DFT results

Compound	Space group	System	Functional	Remark	Result
a-SiO2 with a surface OH coverage of 4.1 per nm²	-	reaction [CO2]H* + RuO4 → [CO2]ORuO2(OH)* at a full inhibitor layer of HCOOH (bound by HCOOH + OH* → CHO2* + H2O; 4.1 per nm²), less one molecule per cell,, 1.45 nm² cell	r2SCAN+rVV10	one patch of a glass that a learned potential made; the reference layer relaxed to a lower form; the slab has a lower form	Bader charge of the reacting C atom at the transition state 1.72 e; Bader charge of the reacting H atom at the transition state 0.35 e
4H-SiC	P63mc	Pt on Si's site, 4H polytype, hexagonal (h) Si site, charge +2, no free-carrier scattering, 1e20 defects/cm³, averaged over directions	PBEsol (partly with r2SCAN force constants) + T-matrix and Boltzmann transport	the same calculation in r2SCAN missed its lab check on dopants that give free carriers; the defect's scattering is probably a little low; from a small supercell, whose images affect the defect strongly	drop in κ_lat at T = 300 K 70 %; 300 K thermal resistivity rise due to defects 5.5 m K/kW
the gas-phase reaction SnMe3(iBu) → SnHMe3 + Me2C=CH2	-	-	r2SCAN-D4//PBE0-D3(BJ)	not checked against measurements	ΔH‡_298K for a single step 270.3 kJ mol⁻¹
trigonal Te	P3121	C on Te's site	HSE06	an unsure finite-size correction; a charge may not be stable; spin-orbit coupling matters here, and is left out; this method missed its lab check	(0/-1) defect level above the top of the valence band 0.23 eV; (0/-1) defect level below the bottom of the conduction band 0.49 eV; (-1/-2) defect level above the top of the valence band 0.35 eV; (-1/-2) defect level below the bottom of the conduction band 0.37 eV